First-principles data

[DFT (PBE)] ordered Mg0.5Zn0.5O (No. 166), neutral zinc vacancy defect (v_{Zn}), 28-atom supercell, elemental reference states: formation energy = 4.69 eV
[SevenNet-l3i5 (machine-learned potential)] ordered Ta0.6Nb0.4C (No. 166), neutral niobium vacancy defect (v_{Nb}), 40-atom supercell, elemental reference states: formation energy = 3.90 eV
[r2SCAN+SOC] Pb2SnTiO6 (No. 99), neutral tin on the titanium site (Sn_{Ti}), 40-atom supercell, elemental reference states (remark: doubtful: it includes the strain energy of another functional's geometry): formation energy = 5.15 eV
[DFT (PBEsol)] Ba2SrTi3O9 (No. 38), neutral strontium on the barium site (Sr_{Ba}) (site 1 of 2), 30-atom supercell, elemental reference states (remark: doubtful): formation energy = -0.08 eV
[DFT (PBE)] ordered ZnS0.5Se0.5 (No. 160), neutral selenium vacancy defect (v_{Se}), 28-atom supercell, elemental reference states (remark: doubtful: it includes the strain energy of another functional's geometry): formation energy = 2.49 eV
[MACE-MPA-0 (machine-learned potential)] Mg2TiGeO6 (R3), neutral Ge-on-Mg antisite (site 2 of 2), 40-atom cell, from the pure elements: formation energy = 4.00 eV
[r2SCAN meta-GGA] zincite (zinc(II) oxide), neutral oxygen vacancy defect (v_{O}), Zn-rich limit, 36-atom supercell: formation energy = 0.89 eV
[PET-OMat-S (machine-learned potential)] ordered Ga0.25Al0.75N (No. 215), neutral hydrogen interstitial (H_{i}), 32-atom supercell, elemental reference states: formation energy = 1.66 eV
[optB88-vdW] HfZrTiN3 (No. 156), neutral hafnium vacancy defect (v_{Hf}), 24-atom supercell, elemental reference states (remark: doubtful: it includes the strain energy of another functional's geometry): formation energy = 2.72 eV
[WC] Ta2NbN3 (No. 26), neutral boron interstitial (B_{i}), 24-atom supercell, elemental reference states (remark: doubtful: it includes the strain energy of another functional's geometry): formation energy = 4.16 eV
[MACE-MPA-0 (machine-learned potential)] LiAg2 (No. 164), neutral oxygen interstitial (O_{i}), Li-rich limit, 27-atom supercell: formation energy = -2.64 eV
[DFT (PBEsol)] ordered Ga0.5Sc0.5N (No. 115), neutral hydrogen interstitial (H_{i}), 32-atom supercell, elemental reference states (remark: doubtful: it includes the strain energy of another functional's geometry): formation energy = 1.09 eV
[DFT-LDA] Ga6P5As (No. 156), neutral oxygen interstitial (O_{i}), 36-atom supercell, elemental reference states (remark: doubtful: it includes the strain energy of another functional's geometry): formation energy = -1.65 eV
[MACE-MPA-0 (machine-learned potential)] vanadium aluminium carbide MAX phase (No. 194), neutral vanadium vacancy defect (Va_{V}), 32-atom supercell, elemental reference states: formation energy = 3.77 eV
[DFT (PBEsol)] PtNiAl2 (I4/mmm), neutral Ni-on-Al antisite (site 2 of 2), 32-atom cell, from the pure elements: formation energy = 1.24 eV
[DFT (PBEsol)] KBe2BO3F2 (No. 155), neutral beryllium vacancy defect (v_{Be}), 36-atom supercell, elemental reference states: formation energy = 9.27 eV
[DFT (PBE)] KLiHfN2 (Pmm2), neutral Li vacancy, 30-atom cell, from the pure elements: formation energy = 2.66 eV
[DFT (PBEsol)] In3AsSb2 (No. 156), neutral indium vacancy defect (v_{In}) (next to 4 Sb), 24-atom supercell, elemental reference states: formation energy = 2.15 eV
[DFT (PBEsol)] ordered W0.5Mo0.5N (No. 194), neutral boron interstitial (B_{i}), 32-atom supercell, elemental reference states: formation energy = 4.24 eV
[DFT (PBE)] cubic zirconium oxide (No. 225), neutral lithium interstitial (Li_{i}), Zr-rich limit, 24-atom supercell: formation energy = 1.84 eV
[PBE+D3(BJ)] ordered TiS0.5Se1.5 (No. 156), neutral hydrogen interstitial (H_{i}), 24-atom supercell, elemental reference states: formation energy = 0.69 eV
[MACE-MPA-0+D3(BJ) (machine-learned potential)] LiNbO2 (P63/mmc), neutral O interstitial, 32-atom cell, from the pure elements: formation energy = 0.43 eV
[DFT (PBEsol)] 211 MAX phase Nb2AlC, neutral carbon vacancy defect (v_{C}), 32-atom supercell, elemental reference states (remark: doubtful: it includes the strain energy of another functional's geometry): formation energy = 2.51 eV
[r2SCAN meta-GGA] B1 thallous chloride, neutral thallium vacancy defect (v_{Tl}), Tl-rich limit, 32-atom supercell (remark: doubtful): formation energy = 2.33 eV
[SevenNet-0 (machine-learned potential)] Sc2InAlO6 (No. 146), neutral indium vacancy defect (v_{In}), 40-atom supercell, elemental reference states: formation energy = 7.15 eV
[DFT (PBEsol)] pyrite palladium diselenide, neutral palladium on the selenium site (Pd_{Se}), Pd-rich limit, 24-atom supercell: formation energy = 0.46 eV
[optB88-vdW] B1 aluminium arsenide, neutral arsenic vacancy defect (v_{As}), Al-rich limit, 54-atom supercell (remark: doubtful: it includes the strain energy of another functional's geometry): formation energy = 0.47 eV
[SCAN] TiSnTaS6 (P3m1), neutral Ti vacancy, 36-atom cell, from the pure elements (remark: doubtful: it includes the strain energy of another functional's geometry): formation energy = 8.09 eV
[optB88-vdW] ordered Sn0.125Si0.375Ge0.5 (No. 215), neutral silicon on the germanium site (Si_{Ge}), 32-atom supercell, elemental reference states (remark: doubtful: it includes the strain energy of another functional's geometry): formation energy = -0.02 eV
[r2SCAN meta-GGA] InAl5P6 (No. 156), neutral aluminum vacancy defect (v_{Al}) (site 1 of 5), 48-atom supercell, elemental reference states: formation energy = 4.99 eV
[PBE+rVV10L] TiMoSe2Te2 (P3m1), neutral Se-on-Te antisite (next to 3 Mo), 24-atom cell, from the pure elements (remark: doubtful: it includes the strain energy of another functional's geometry): formation energy = -0.54 eV
[PET-OMat-S (machine-learned potential)] Na2TaNbO6 (No. 146), neutral interstitial tantalum (Ta_{i}), 40-atom supercell, elemental reference states: formation energy = 2.51 eV